Hf₃S₄Se₂ (space group P-3m1, trigonal), P-3m1 order with 33% unlike pairs | LDA (VWN) (remark: doubtful: it includes the strain energy of another functional's geometry) | relative energy vs. the P-3m1 ordering with 17% heteroatomic pairs -3.701 meV atom⁻¹